Computed values

formula, case, functional, remark, "Zn 1s binding energy shift without final-state effects, relative to the Zn average in the defect-free film [eV]", "ΔEB(Zn 1s, initial state) with respect to the same site in the defect-free cell [eV]"
amorphous 1:4:1 indium-gallium-zinc oxide, "Zn atom (bonded to 4 O; 2.57 Å from the defect) at interstitial H (charge -1; as a hydroxyl; nearest metals Ga at 2.4 Å, In at 2.4 Å, Ga at 2.5 Å, Zn at 2.6 Å and Ga at 2.7 Å)", r²SCAN, "not checked against measurements; a learned potential made the glass; metals trap two of the electrons, and in HSE06 such forms are almost never as stable as charge +1; without the cell's charged background, about 0.2 eV higher per unit of positive charge; with the core hole its sign may differ", -0.31, -0.67
amorphous oxide of In and Zn in the atomic ratio 1:5, "Zn atom (bonded to 4 O; 3.68 Å from the defect) at an O vacancy holding one H (charge -1; as H on metal; the missing O was bonded to 2 In and 2 Zn; nearest metals Zn at 1.8 Å, Zn at 2.0 Å, In at 2.3 Å, In at 2.7 Å and Zn at 3.4 Å)", r²SCAN, "not checked against measurements; a learned potential made the glass; it may ionize in a larger cell; metals trap two of the electrons, and in HSE06 such forms are almost never as stable as charge +1; without the cell's charged background, about 0.2 eV higher per unit of positive charge; with the core hole its sign may differ", 0.34, 0.16
amorphous oxide of Ga and Zn in the atomic ratio 1:5, "Zn atom (with a share of the trapped electrons; neighbours O at 1.96, 1.99 and 2.07 Å; nearest metal Zn at 2.43 Å; 3.03 Å from the defect) at interstitial H (charge -1; as a hydroxyl; nearest metals Zn at 2.2 Å, Zn at 2.4 Å, Zn at 2.4 Å, Zn at 2.4 Å and Zn at 2.8 Å)", r²SCAN, "not checked against measurements; a learned potential made the glass; it may ionize in a larger cell; metals trap two of the electrons, and in HSE06 such forms are almost never as stable as charge +1; includes a lasting rearrangement of the glass; without the cell's charged background, about 0.2 eV higher per unit of positive charge; with the core hole its sign may differ", 0.18, 0.35
amorphous oxide of Ga and Zn in the atomic ratio 1:1, "Zn atom (bonded to 4 O; 3.54 Å from the defect) at an O vacancy holding two H (charge 0; as two H on metals; the missing O was bonded to 2 Ga and 1 Zn; nearest metals Ga at 1.7 Å, Ga at 2.0 Å, Zn at 2.4 Å, Zn at 3.0 Å and Zn at 3.3 Å)", r²SCAN, not checked against measurements; a learned potential made the glass; with the core hole its sign may differ, 0.41, 0.02
amorphous In-Ga-Zn oxide (In:Ga:Zn = 3:1:2), "Zn atom (bonded to 4 O; 2.29 Å from the defect) at interstitial H (charge -1; as H on metal; nearest metals In at 1.9 Å, In at 2.0 Å, Zn at 2.3 Å, Zn at 2.8 Å and In at 3.2 Å)", r²SCAN, "not checked against measurements; a learned potential made the glass; usually not the lowest form at this charge; without the cell's charged background, about 0.2 eV higher per unit of positive charge; with the core hole its sign may differ", 0.17, -0.04
a-InGaZnO4 at a low density of 5.24 g/cm³, "Zn atom (bonded to 5 O; 3.93 Å from the defect) at an O vacancy with one H 2.6 Å away (charge -1; as H on metal; the missing O was bonded to 2 In and 2 Zn; the metals nearest to the vacant site are In at 1.6 Å, In at 2.0 Å, Zn at 2.2 Å, Zn at 2.3 Å and Ga at 3.4 Å)", r²SCAN, "not checked against measurements; a learned potential made the glass; metals trap two of the electrons, and in HSE06 such forms are almost never as stable as charge +1; without the cell's charged background, about 0.2 eV higher per unit of positive charge; with the core hole its sign may differ", 0.01, 0.02
amorphous oxide of Ga and Zn in the atomic ratio 2:1, "Zn atom (bonded to 5 O; 2.48 Å from the defect) at interstitial H (charge -1; as H on metal; nearest metals Ga at 1.6 Å, Zn at 2.5 Å, Zn at 3.0 Å, Zn at 3.1 Å and Zn at 3.2 Å)", r²SCAN, "not checked against measurements; a learned potential made the glass; usually not the lowest form at this charge; without the cell's charged background, about 0.2 eV higher per unit of positive charge; with the core hole its sign may differ", -0.14, -0.04
amorphous In-Zn oxide (In:Zn = 1:2), "Zn atom (bonded to 4 O; 2.73 Å from the defect) at an O vacancy holding one H (charge +1; as H on metal; the missing O was bonded to 2 In and 2 Zn; nearest metals Zn at 1.9 Å, In at 2.1 Å, In at 2.2 Å, Zn at 2.7 Å and Zn at 3.4 Å)", r²SCAN, "not checked against measurements; a learned potential made the glass; includes a lasting rearrangement of the glass; without the cell's charged background, about 0.2 eV higher per unit of positive charge; with the core hole its sign may differ", 0.08, 0.07
amorphous 2:1:3 indium-gallium-zinc oxide, "Zn atom (bonded to 4 O; 3.79 Å from the defect) at an O vacancy (charge 0; the missing O was bonded to 1 In, 1 Ga and 2 Zn; nearest metals Zn at 1.6 Å, Zn at 1.6 Å, In at 2.0 Å, Ga at 2.3 Å and Zn at 3.3 Å)", r²SCAN, not checked against measurements; a learned potential made the glass; with the core hole its sign may differ, 0.32, 0.06
amorphous 1:3:6 indium-gallium-zinc oxide, "Zn atom (bonded to 4 O; 3.88 Å from the defect) at an O vacancy holding one H (charge +1; as H on metal; the missing O was bonded to 4 Zn; nearest metals Zn at 1.8 Å, Zn at 2.1 Å, Zn at 2.7 Å, Zn at 2.8 Å and Ga at 3.5 Å)", r²SCAN, "not checked against measurements; a learned potential made the glass; without the cell's charged background, about 0.2 eV higher per unit of positive charge; with the core hole its sign may differ", -0.04, 0.01
amorphous In-Zn oxide (In:Zn = 1:1), "Zn atom (bonded to 3 O; to 4 O without the defect; 1.94 Å from the defect) at an O vacancy with one H 2.0 Å away (charge -1; as H on metal; the missing O was bonded to 1 In and 3 Zn; the metals nearest to the vacant site are In at 1.6 Å, Zn at 1.9 Å, Zn at 2.1 Å, Zn at 2.6 Å and Zn at 3.3 Å)", r²SCAN, "not checked against measurements; a learned potential made the glass; it may ionize in a larger cell; metals trap two of the electrons, and in HSE06 such forms are almost never as stable as charge +1; without the cell's charged background, about 0.2 eV higher per unit of positive charge; with the core hole its sign may differ", 0.65, 0.63
amorphous oxide of In and Zn in the atomic ratio 1:3, "Zn atom (with a share of the trapped electrons; neighbours O at 1.97, 2.00 and 2.09 Å; nearest metal Zn at 2.57 Å; 1.78 Å from the defect) at an O vacancy (charge 0; the missing O was bonded to 1 In and 3 Zn; nearest metals Zn at 1.6 Å, Zn at 1.8 Å, Zn at 1.8 Å, In at 2.6 Å and Zn at 3.1 Å)", r²SCAN, not checked against measurements; a learned potential made the glass; with the core hole its sign may differ, 0.45, 0.85